Calculated properties

Calculations on As on Ga's site next to O on As's site in zinc-blende GaAs (F-43m) (charge 0, spin 1/2, about C3v symmetry, nucleus: Ga with 4 As at 2.45 to 2.46 Å, 11.96 Å from the atom with the most spin, mean of 3 alike) with r2SCAN on HSE06 geometries (remark: this charge is never the stable one; the cell is far too small for this state; rough, as it's sensitive to the k-mesh; the isotropic part lacks core polarization; in a test radical the isotropic part was over 25% off the all-electron value) yield a Fermi contact term for ⁶⁹Ga of 60.2 MHz and a b(⁶⁹Ga) (axial hf term, A∥ = a + 2b) of 0.58 MHz.

With PBEsol on r2SCAN geometries, we obtain for the Ag_Ir defect in orthorhombic IrSi (Pnma, No. 62) (remark: not checked against measurements) a dissolution energy of Ag with elemental bulk Ag and Ir as reference states of 1.36 eV.

Calculations on an In atom (bonded to 6 O; 2.33 Å from the defect) at an O vacancy with one H 5.5 Å away (charge +1; as H on metal; the missing O was bonded to 1 In and 2 Ga; the metals nearest to the vacant site are Ga at 1.8 Å, Ga at 2.1 Å, In at 2.3 Å, Ga at 2.8 Å and Ga at 3.3 Å) in amorphous In-Ga-Zn oxide (In:Ga:Zn = 2:3:1) with DFT-r2SCAN (remark: not checked against measurements; a learned potential made the glass; without the cell's charged background, about 0.2 eV higher per unit of positive charge; with the core hole its sign may differ) yield an initial-state In 1s core-level shift (CLS) from the mean In binding energy in the defect-free film of -0.11 eV and a defect-induced initial-state shift in the In 1s binding energy of the same atom of 0.18 eV.

With DFT-HSE06, we obtain for an O vacancy with added 2 F near the interface of amorphous Al2O3 on amorphous InGaZnO4 (2.4 Å into the amorphous InGaZnO4 from interface 1) (remark: one site in one model; a nearby site is lower; a lower state of another sort isn't counted; a lower structure may be missing; not checked against measurements) an interstitial-F binding energy (positive if bound) relative to 2 separate F_i 6.3 Å into amorphous InGaZnO4, Fermi energy at the a-InGaZnO4 VBM of 2.88 eV.

Calculations on a single Zn adatom at an A step (with a square microfacet) of Os(0001) with r2SCAN+rVV10 yield a relative energy of the lower-edge step site (terrace = 0) of -1.086 eV.

Calculations on the reaction BH3(g) → BH2* + H* (dissociative adsorption; BH2 goes to the Ge atom and H to the Sn atom) at neighbouring atoms of two dimers in one row (bare Ge and bare Sn) on clean Ge(001)-2×1 (2.56 nm² cell) with HSE06-D3(BJ)//r2SCAN+rVV10 (remark: r2SCAN+rVV10 missed its lab check on barriers) yield an activation energy with respect to the adsorbed reactant of 0.96 eV and a transition-state energy relative to the separated reactants of -0.49 eV.

With DD-PBE0 on HSE06 geometries, we obtain for the Y_Hf-S_O associate in monoclinic HfO2 (P2_1/c, No. 14) (charge 0, spin 1/2, on the O site with 3 Hf at a mean 2.08 Å, about C1 symmetry, nucleus: Hf with 7 O at 2.06 to 2.27 Å and 1 S at 2.76 Å, 2.76 Å from the atom with the most spin) (remark: this charge is never the stable one) a net unpaired spin inside the atomic Voronoi polyhedron of -0.006 electrons.

With DFT-r2SCAN, we obtain for Mg substituting for Si at the coincidence interface of Si-terminated CoSi2(111) with N-terminated WC-type TaN(0001) (one solute atom per 0.86 nm², matched at 7:12 surface cells, rotated by 10.9°, TaN strained by -2.2% and -2.2%) (remark: this method missed its lab check; an idealized interface, with no sites tried inside the TaN; a lower structure may exist; the clean interface may be only metastable; the conductor would break within itself first; the fracture surfaces are metastable) an effect of solute on work of separation, per solute atom, Rice-Wang (positive = cohesion-enhancing, negative = embrittling), CoSi2-side fracture surface carrying the solute of 0.29 eV and a W_sep(segregated) − W_sep(clean) per unit area, solute on the CoSi2 fracture surface of 0.05 J/m^2.

With HSE06-D3(BJ)//r2SCAN+rVV10, we obtain for the reaction Hf* + 4 F* + N2H4(g) → Hf vacancy + HfF4(N2H4)(g) at a top Hf atom (originally bonded to 6 F; already out on the surface, 6.3 Å from its lattice site) on fluorine-terminated m-HfO2(-111) with a F surface density of 18.3 nm⁻² (rebuilt surface structure, A_cell = 1.31 nm²) (remark: not checked against measurements; the surface has many rebuilt forms, and lower ones may exist; the surface is metastable, as it has a lower form) an overall reaction energy per atom removed of 1.43 eV.

With DFT-HSE06, we obtain for the Si_Al-Si_Al associate in cubic AlAs (energetically preferred configuration in each charge state) (remark: not checked against measurements) a relaxation volume of the defect with charge 0 of -5.8 Å3, a min. slope of formation energy vs. (001) biaxial tensile strain across orientational variants of the defect, charge 0 of 13 meV/%, a maximum dE_f/dε over defect orientations for biaxial tensile strain in the (001) plane, charge state 0 of 37 meV/%, a lowest slope of formation energy vs. tensile strain among defect orientations, uniaxial stress along [110], charge 0 of -19 meV/% and a highest slope of formation energy vs. tensile strain among defect orientations, uniaxial stress along [110], charge 0 of 35 meV/%.

Calculations on layered hexagonal (held flat) AlN with Mg on 25% of the cation sites and Zr on 25% of the cation sites, with the dopants confined to every second basal plane (fully relaxed Al24Mg12Zr12N48 supercell) with r2SCAN+rVV10 (remark: not checked against measurements) yield a lattice parameter a of 3.497 Å and a unit-cell dimension along the c axis of 4.387 Å.

Calculations on Cl on O's site in amorphous In-Ga-Zn oxide (In:Ga:Zn = 10:1:1) with DD-PBE0 (remark: a learned potential made the glass; not checked against measurements; a lower hop is often missed; one hop doesn't show how mobile it is) yield a standard deviation over sites of the lowest single-hop barrier for Cl migration, charge +1 of 0.78 eV.

Calculations on near-interface C_Si in SiO2/4H-SiC (polar faces) (1.7 Å into the amorphous SiO2 from interface 1, the Si face, (0001), of 4H-SiC against SiO2, at a site bonded to 4 O, Fermi level at the VBM of 4H-SiC, against graphite and Si) with HISS (remark: one site in one model; not checked against measurements) yield a defect formation energy in charge state 0 of 6.12 eV.

Calculations on an In atom (neighbours O at 2.07, 2.10, 2.12, 2.15 and 2.29 Å; nearest metal In at 3.21 Å; 3.31 Å from the defect) at an O vacancy with one H 2.4 Å away (charge 0; as H on metal; the missing O was bonded to 2 In, 1 Ga and 1 Zn; the metals nearest to the vacant site are In at 2.0 Å, In at 2.0 Å, In at 2.6 Å, In at 3.3 Å and Ga at 3.5 Å) in amorphous In-Ga-Zn oxide (In:Ga:Zn = 5:1:3) with DFT-r2SCAN (remark: a learned potential made the glass; the structure isn't a minimum in HSE06; it may ionize in a larger cell; this form is never the stable one in HSE06) yield a s contribution to the local spin moment in the PAW sphere of 0.006 electrons, a p-orbital spin population in the atom's PAW sphere of 0.001 electrons and a local d spin magnetization in the PAW sphere of 0.000 electrons.

With DFT-PBEsol, we obtain for Co_5 on a bare (110)-oriented rutile TiO2 substrate (putative global minimum, unreacted with the surface) (remark: the same calculation in r2SCAN+rVV10 missed its lab check; depends on the slab's thickness) an energy per atom relative to the bulk metal of 1.73 eV and an Eb/n relative to isolated gas-phase atoms (positive = bound) of 4.09 eV.

Calculations on Sc migration by the vacancy mechanism in HfN (Fm-3m) (on Hf's site, paired with a vacancy of Hf) with PBEsol on r2SCAN geometries (remark: not checked against measurements; activation energies built on it missed their lab check) yield an Em (3D) of 4.83 eV and a highest saddle-point energy for solute jumps, relative to the most stable solute–vacancy pair of 4.06 eV.

With DFT-r2SCAN, we obtain for an In atom (bonded to 6 O; 3.50 Å from the defect) at an O vacancy (charge 0; the missing O was bonded to 4 In; nearest metals In at 1.9 Å, In at 2.3 Å, In at 2.5 Å, In at 2.7 Å and Zn at 3.1 Å) in amorphous In-Zn oxide (In:Zn = 5:1) (remark: such values missed their lab check, which had only other elements; a learned potential made the glass; it may ionize in a larger cell) a ¹¹⁵In NMR quadrupolar coupling parameter C_Q of -92 MHz and an electric-field-gradient (EFG) asymmetry η of 0.68.

With rev-vdW-DF2, we obtain for Zr-substituted Ti5Si3(0001) (one Si replaced in the terminating Si/Ti plane) a height of the zirconium atom over the uppermost atoms of the pristine surface of 0.49 Å, an off-site relaxation distance of zirconium of 0.51 Å, a distance from the zirconium atom to its nearest titanium neighbor of 2.73 Å, a net Bader charge of Zr of -0.24 e and a max. host atom displacement of 0.12 Å.

Calculations on the gas-phase protolysis TiI4 + CH3C(O)OH → Ti(CH3C(O)O)I3 + HI with CCSD(T)//ωB97X-D3(BJ) (remark: the same calculation in ωB97M-V missed its lab check on transition metals' reaction enthalpies) yield a molar reaction enthalpy ΔrH at T = 298 K of 3.0 kJ mol⁻¹.

With DFT-HSE06, we obtain for a complex of Si-site vanadium and C-site F in 4H-CSi (energetically preferred configuration in each charge state) (remark: not checked against measurements) a ΔE^f (q = -1, EF = Ev, hydrostatic, ΔV/V0 = -1.5%) of 211 meV, a ΔE^f (q = -1, EF = Ev, hydrostatic, ΔV/V0 = +1.5%) of -215 meV, a strain-induced shift in formation energy under -2% in-plane biaxial strain on (001), q = -1, EF = E_VBM of -102 meV, a strain-induced shift in formation energy under +2% in-plane biaxial strain on (001), q = -1, EF = E_VBM of -215 meV, an E_form(ε = -1%) − E_form(ε = 0), uniaxial σ ∥ [100], q = -1, EF = EV, lowest-energy orientation of -83 meV and an E_form(ε = +1%) − E_form(ε = 0), uniaxial σ ∥ [100], q = -1, EF = EV, lowest-energy orientation of -94 meV.

Calculations on a bilayer of BiTeBr (Br-Bi-Te from the bottom) on BiTeBr (Te-Bi-Br from the bottom) in AbC AcB stacking (stacking order: bottom → top, anions: uppercase) with HSE06-D3(BJ) on r2SCAN+rVV10 geometries (remark: not checked against measurements) yield a potential step (top vacuum minus bottom vacuum) of -16.5 mV.

With B3LYP-D4/C-PCM with no outer waters, we obtain for [WO2(C6H4O2)2]2- (solvent: water) (distorted octahedral, singlet, ligand bound by 4 phenolic O; ligand, in any protonation state: catecholate) a zero-point energy correction of 472.4 kJ mol⁻¹ and a W coordination number of 6.

With r2SCAN with half a core hole, we obtain for an O atom (neighbours Zn at 1.99 Å (which has 4 O), Zn at 2.02 Å (5 O), Zn at 2.06 Å (4 O), In at 2.22 Å (6 O)) in amorphous oxide with a metal composition of In:Ga:Zn = 2:1:1 (melt-quench model no. 6, without defects, 1 eV smearing, energy calibration from the experimental ZnO peak position) (remark: such values missed their lab check; a learned potential made the glass) an oxygen K-edge photoabsorption onset (defined by σ reaching 0.25 Mb) of 532.03 eV, a centroid energy of the O K-edge absorption spectrum between 528 and 548 eV of 538.61 eV, a position of the 1st of 3 absorption peaks at the O K edge of 534.6 eV, a hν at the 2nd of 3 O K-edge absorption maxima of 537.4 eV and an oxygen K-edge NEXAFS peak position (3rd peak out of 3) of 542.9 eV.

Calculations on the Co_Ti defect in tetragonal O3SrTi (charge +1, spin 1, about C1 symmetry, nucleus: Ti with 6 O at 1.84 to 2.11 Å, 3.96 Å from the atom with the most spin) with DFT-HSE06 (remark: hardly checked against measurements for such a metal; a lower, rearranged state exists; some of the distortion may be the host's own) yield an isotropic HFCC of titanium-47 of 0.15 MHz and a dipolar hyperfine constant T for ⁴⁷Ti (A∥ = a_iso + 2T) of 0.42 MHz.